First-principles data

## YTaRu3OsSn2 [R3m, no. 160]
DFT (r2SCAN) results
ΔHf: -0.40 eV/atom

## YTiRuO6 [Pmn2_1, no. 31]
PBEsol+U, on the structure from r2SCAN, of the electrons alone, at long wavelengths results
RI: 3.042
linear birefringence: 0.494

## MoBO3 [R-3c, no. 167]
DFT (r2SCAN) results
ΔHf: -2.17 eV/atom

## K2WMo2ReO12 [R-3m, no. 166]
the Boltzmann equation for a metal (r2SCAN, scaled by Ziman's formula, with PBEsol's spin-orbit correction) results
phonon contribution to the resistivity at 77 K from Ziman's formula with the r2SCAN functional and any spin-orbit coupling (SOC) correction: 1.72 μΩ-cm